DFT results

When GaNi2Ru [#123] (on the lattice of FeNi2Ga) is calculated with DFT-PBEsol (remark: doubtful), the largest on-site spin moment is 0.001 μB.
We ran DFT-PBEsol on Co2FeTi2 [#71] (+2% uniaxial strain along [001]) and found that its DOS within ~0.2 eV of E_F is 1.273 states/eV per atom, its spin polarisation of the electronic states near the Fermi level is -16.22 %, its largest on-site spin moment is 1.558 μB, its strain energy is 2.165 meV atom⁻¹ and its uniaxial stress σ (positive in tension) is 2.752 GPa.
When Cs2H2Te [#15] is calculated with PET-OMat-S (machine-learned potential), the polycrystalline shear modulus in the Voigt-Reuss-Hill approximation is 4.62 GPa, the polycrystalline Young's modulus (Hill) is 12.27 GPa, the Poisson's ratio (Voigt–Reuss–Hill average) is 0.329, the longitudinal wave velocity of the polycrystalline aggregate is 2.240 km s⁻¹, the polycrystalline shear wave velocity is 1.132 km s⁻¹ and the elastic-constant Debye temperature T_D is 114.0 K.
We ran hybrid DFT (HSE06) on CaInVF6 [P312] (+1% uniaxial strain along [0001]) and found that its lattice constant a is 5.730 Å, its cell parameter along the c axis is 5.847 Å, its ρ is 3.194 g cm⁻³, its average nearest-neighbor distance is 2.086 Å, its distance from vanadium to the closest atom in its first coordination shell is 1.954 Å and its longest V–neighbour distance in the first coordination sphere is 1.954 Å.